## tetragonal Sr2Cr3As2O2 (I-4m2), -3% biaxial strain in the (001) plane
r2SCAN results
remark: without LO-TO splitting
maximum zone-center phonon frequency (no LO-TO splitting): 588 1/cm

## rhombohedral Ga5N2As3 (R3m), at 12 GPa
PBEsol results
remark: without LO-TO splitting
maximum zone-center phonon frequency (no LO-TO splitting): 652 1/cm

## hexagonal Sn2CGe (P63mc)
PET-MAD-S 1.6 (machine-learned potential) results
remark: without LO-TO splitting
maximum zone-center phonon frequency (no LO-TO splitting): 570 1/cm

## hcp Au
PBEsol results
remark: without LO-TO splitting
maximum zone-center phonon frequency (no LO-TO splitting): 150 1/cm